Computed values

r2SCAN predicts that scheelite-type samarium orthovanadate (remark: 4f levels left out) has a calculated VBM–CBM gap of 3.3 eV.
r2SCAN gives MoReBC (P3m1, #156) a formation energy from the elements of -0.1 eV atom⁻¹.
r2SCAN, of the electrons alone, at long wavelengths gives alpha-Y2TiO5 a refraction index of 2.031 and a birefringence δ of 0.044.
r2SCAN+D4 gives Cd3Ti4S8Cl6 (C2/m) a total magnetic moment per atom of 0.0 μB per atom.
r2SCAN gives Sr2Pd6B (Fm-3m) a D_calc of 8.92 g/cm^3, an energy relative to competing phases of 19 meV atom⁻¹, a cohesive energy of the solid of 4.39 eV atom⁻¹ and a total density of states (TDOS) at E_F of 0.18 per eV per atom.
r2SCAN predicts that ZrTcSb (I4/mmm, #139) has a ρ_ph(300 K) along the best-conducting direction (r2SCAN) of 39.62 micro-ohm cm, a resistivity anisotropy ρ_max/ρ_min (r2SCAN) of 3.12, a r2SCAN electron-phonon resistivity at 77 K in the Ziman approximation of 7.83 micro-ohm cm, a temperature coefficient of resistivity (TCR) due to electron-phonon scattering at 300 K, calculated with r2SCAN of 0.362 % per K, a r2SCAN Drude scattering time τ at 300 K of 7.1 fs and a Drude plasma frequency calculated with r2SCAN of 3.67 eV.
r2SCAN+rVV10, harmonic gives Nb3Te4 (P6_3/m, #176) (element: Te) a lowest zone-center optical phonon frequency from r2SCAN (imaginary modes shown as negative) of 53 cm^-1, a max. phonon frequency at q = 0 (r2SCAN, without NAC) of 245 cm^-1, a min. cell-doubling phonon freq. (r2SCAN, imaginary as negative) of 26 cm^-1, a largest imaginary phonon frequency (r2SCAN, given as negative, 0 if none) of 0 cm^-1, a highest r2SCAN phonon frequency of 246 cm^-1 and a first moment of the normalized r2SCAN phonon density of states of 145 cm^-1.
r2SCAN+rVV10 gives KBaP (P63/mmc) a cell volume per atom of 31 Å^3/atom.
PBE predicts that Sr6PdPt (Fm-3m, #225) (wavelength: 633, thickness: 10) has a minimum ħω_p over polarizations of 1.71 eV, a transparency bandwidth above the lowest plasmon energy of 0.00 eV, a power reflection coefficient at 633 nm of 52 %, a Q_LSP (−ε′/ε″) at 633 nm of 0.52, a L* of 80 and a red–green coordinate a* of -9.
r2SCAN predicts that CdTi(BO3)2 (P312, #149) has a cell volume per atom of 10 Å^3/atom.
r2SCAN+rVV10 predicts that TmAgS2 (Pmc2_1, #26) (remark: 4f levels left out) has a calculated minimum vertical gap between the valence and conduction bands of 2.57 eV.
r2SCAN+rVV10, averaged at 300 K gives NaSrSb (Pnma, #62) a direction-averaged hole mass of 0.67 m₀.